HISS predicts that a Si vacancy with added 4 H near the interface of SiO2 on the polar faces of 4H-SiC (0.7 Å into the 4H-SiC from interface 1, the Si face, (0001), of 4H-SiC against SiO2) (remark: one site in one model; one charge is only metastable; its depth differs with its charge; the same calculation in HSE06 missed its lab check) has a transition level above valence band of 4H-SiC (+1/0) of -3.27 eV.